Within RPBE, carbon (space group #227) (under (001)[100] shear, all other stress components relaxed) is found to have a τ$_{true}$(γ = 21%) of 99.6 GPa, a τ$_{true}$(γ = 24.5%) of 110.3 GPa and a τ$_{true}$(γ = 28%) of 118.2 GPa.